Calculated properties

compound	symmetry	method	lowest optical phonon at the zone centre (negative if imaginary) [cm⁻¹]
orthorhombic ReB	Pnma	PBEsol	88.77